Calculated properties

Q: What does PBEsol give for tetragonal LaPd2Sb2 (space group P4/nmm, #129) (remark: doubtful: it includes the strain energy of another functional's geometry)?
A: The enthalpy of formation is -0.91 eV per atom.

Task: estimate the PBE result for rhombohedral InAlAsSb (space group R3m, #160) ((0001) plane strained biaxially by -1.2%).
Answer: lowest ω_opt(Γ) (< 0 if imaginary) 45.40 cm^-1

Task: estimate the AM05 result for AlNbO4 (space group Pnc2).
Answer: average volume per atom 10.1 Å³ per atom

Task: estimate the PBE result for tetragonal GdFe2Sb2 (space group I4/mmm, #139).
Answer: calculated energy band gap 0.00 eV

Q: What does MACE-MPA-0+D3(BJ) (machine-learned potential) give for Ga2TeSe (space group P-3m1) (+1.5% uniaxial strain along [1-100])?
A: The average volume per atom is 27.2 Å³ per atom.

Q: What does LAK give for perovskite GdScO3 ((001) plane strained biaxially by +2%)?
A: The net magnetization is 1.40 Bohr magnetons per atom.

Task: estimate the PBEsol result for γ-Ba4Ta2O9 (space group P6_3/m, #176) ((0001) plane strained biaxially by -1.2%) (remark: without LO-TO splitting).
Answer: ω_max(Γ) 798 cm^-1

Task: estimate the PBE result for monoclinic AuFeV2O7 (space group C2, #5).
Answer: cell parameter a 7.280 Å, unit-cell parameter b 8.260 Å, unit cell dimension c 5.088 Å, ρ 5.282 g/cm³, average nearest-neighbor distance ⟨dNN⟩ 1.784 Å and conventional unit cell angle β 106.5 degrees

Q: What does r²SCAN give for monoclinic ordered Ga0.5Al0.5 (space group C2/m, #12) ((001) plane strained biaxially by +2%)?
A: The longest Al–X distance (X = first-shell neighbor) is 3.015 Å and the strain perpendicular to the (001) plane is -1.608 %.

Q: What does PBE give for a free-standing 2D crystal of ordered As2S1.5Se1.5?
A: The E_vac − E_VBM is 5.52 eV.

Q: What does MACE-MPA-0 (machine-learned potential) give for rhombohedral LaScB2O6 (space group R-3, #148) (uniaxial [11-20] strain of -1.5%)?
A: The total energy per atom referenced to zero strain is 1.174 meV atom⁻¹ and the stress along the uniaxial loading direction (positive for tension) is -2.036 GPa.

Q: What does vdW-DF give for monoclinic Sc2Y3AlN6 (space group P2/m, #10) (remark: doubtful: it includes the strain energy of another functional's geometry)?
A: The enthalpy of formation is -1.86 eV per atom.

Q: What does PBE give for monoclinic KLaPdO3 (space group C2/m, #12) ((010) plane strained biaxially by -0.8%)?
A: The longest Pd–X distance (X = first-shell neighbor) is 2.077 Å and the strain perpendicular to the (010) plane is 0.329 %.

Task: estimate the PBE0 result for tetragonal NaBa2LaTi4O12 (space group P-42m, #111) (using the NaPb2LaTi4O12 cell parameters).
Answer: calculated minimum direct energy gap 4.020 eV

Task: estimate the SevenNet-l3i5 (machine-learned potential) result for cubic ThNiSn (space group F-43m, #216).
Answer: longitudinal sound speed in the polycrystalline material 4.173 km/s, shear sound speed (polycrystalline) 1.897 km/s and θD from the mean sound velocity 221.9 K

Task: estimate the PBE result for Tb2Co14Al3 (space group R-3m).
Answer: enthalpy of formation -0.20 eV per atom

Task: estimate the PET-OMAD-S (machine-learned potential) result for monoclinic LaY5O9 (space group Cm, #8) ((001) plane strained biaxially by -0.8%).
Answer: total energy per atom referenced to zero strain 1.329 meV atom⁻¹ and average in-plane stress (tensile positive) -1.956 GPa

Q: What does r²SCAN give for NaFeHf2O6 (space group Amm2) (remark: not the ground state)?
A: The average volume per atom is 13.7 Å³ per atom.

Q: What does rev-vdW-DF2 give for trigonal Al3B3N4Sb2 (space group P3m1, #156)?
A: The ρ is 3.728 g/cm³, the average nearest-neighbor distance ⟨dNN⟩ is 1.935 Å, the cell parameter a is 2.929 Å, the unit cell dimension c is 24.76 Å and the mean bond length between the Sb site and its 3 nearest neighbours is 2.707 Å.

Task: estimate the PBEsol result for tetragonal PbTiO3 (space group P4mm, #99) (remark: without LO-TO splitting).
Answer: ω_max(Γ) 653 cm^-1
Experiment gives it a highest zone-centre phonon of 794 cm⁻¹ (tetragonal, single crystal, A1(LO3) mode, Raman).

Q: What does rev-vdW-DF2 give for rhombohedral ScNaH2F2 (space group R3m, #160)?
A: The enthalpy of formation is -1.98 eV per atom.

Q: What does LDA give for a sheet of HfSn3S8 (+2% biaxial strain in its plane)?
A: The calculated energy band gap is 0.78 eV.

Task: estimate the PET-OMAD-S (machine-learned potential) result for cubic ordered Sn0.125Si0.875 (space group P-43m, #215) (remark: without LO-TO splitting).
Answer: ω_max(Γ) 476 cm^-1

Task: estimate the PBEsol result for tetragonal NbP (space group I4_1md, #109) ((110) plane strained biaxially by +0.75%).
Answer: average volume per atom 15.7 Å³ per atom

Task: estimate the MACE-MPA-0 (machine-learned potential) result for trigonal ordered CdS0.5Se0.5 (space group P3m1, #156) ((0001) plane strained biaxially by -4.5%, remaining dimensions unchanged) (remark: without LO-TO splitting).
Answer: ω_max(Γ) 279 cm^-1

Task: estimate the HSE06 result for cubic Sr2BiFeO6 (space group Fm-3m, #225) (remark: not the ground state).
Answer: maximum site-projected spin moment 4.012 μB

Q: What does PBE give for cubic Y3Ni6Si2 (space group Im-3m, #229) (uniaxial [111] strain of -1.2%)?
A: The calculated energy band gap is 0.00 eV.

Task: estimate the PBE result for a free-standing 2D crystal of HfSSe (uniaxially strained by -0.8% along a shortest lattice vector).
Answer: total energy per atom referenced to zero strain 0.624 meV atom⁻¹ and uniaxial stress (tension positive) -0.641 N/m

Q: What does r2SCANh give for orthorhombic RbY2CuS4 (space group Cmcm, #63)?
A: The calculated minimum direct energy gap is 1.940 eV.

Task: estimate the PBEsol result for NaInS2 (space group R-3m) (+3% biaxial strain in the (0001) plane, other dimensions held).
Answer: lowest ω_opt(Γ) (< 0 if imaginary) 106.5 cm^-1

Q: What does PBE give for orthorhombic CdZn3Se3Te (space group Pmm2, #25) (strained +5.4% in shear between [010] and [100])?
A: The calculated minimum direct energy gap is 0.633 eV.

Task: estimate the vdW-DF-cx result for orthorhombic Hf2ZrTi2N5 (space group Imm2, #44) ((001) plane strained biaxially by +2%).
Answer: average volume per atom 11.1 Å³ per atom